DFT results

Within r2SCAN, Sn4SiGe5 in Imm2 (+1.5% uniaxial strain along [010]) is found to have a longest distance from Sn to its first shell of neighbours of 2.780 Å and a mean transverse strain of -0.342 %. Within PBEsol, cubic PtSTe in No. 216 is found to have a density of 7.953 g/cm³, a mean distance to the nearest neighbour of 2.485 Å, a lattice constant a of 10.58 Å and a mean distance from the Pt site to its 3 nearest neighbours of 2.398 Å. tetragonal Si$_2$CGe in No. 115 was studied in rev-vdW-DF2, where its density of states within about 0.2 eV of the Fermi level equals 0.163 states/eV per atom and its mean Fermi velocity equals 4.500 10⁵ m/s. orthorhombic ordered In$_{0.6}$Al$_{0.4}$Sb in No. 44 was studied in r2SCAN, where its formation energy equals -0.2 eV per atom.